Calculated properties

[the study of a defect (r2SCAN, against HSE06's band edges)] trigonal Sr9Sn3O2 (space group P-3m1), magnesium in an interstitial position: defect's formation energy in mid-gap, under the growth that favours it = 2.20 eV, interstitial's formation energy in mid-gap, from its element = 2.03 eV
[DFT (r2SCAN)] orthorhombic Ti2Si3 (space group Fmmm): magnetic moment = 0.00 μB/atom
[DFT (r2SCAN)] MnSi2 (space group P4/mmm), (101) surface, no spin: work function = 4.52 eV
[the study of adsorption in HSE06 (starting from r2SCAN's structures)] (11-20)-oriented NiAs-type RhBi surface: adsorption energy of H by HSE06 = -0.66 eV, adsorption energy of CO by HSE06 = -1.69 eV, adsorption energy of H less that of CO by HSE06 = 1.03 eV
[the study of adsorption in HSE06 (starting from r2SCAN's structures)] (10-10)-oriented 2H-CuAlO2 surface: adsorption energy of H by HSE06 = 1.14 eV
[DFT (r2SCAN)] NiAs-type AlP: shear modulus = 56 GPa, Young's modulus = 145 GPa
[DFT (r2SCAN)] (211)-oriented cubic ThIr3 surface (space group Pm-3m): surface energy = 1.76 J/m2
[DFT (r2SCAN)] (101)-oriented tetragonal Ba2CuWO6 surface (space group I4/mmm) (remark: may be polar): surface energy = 1.02 J/m2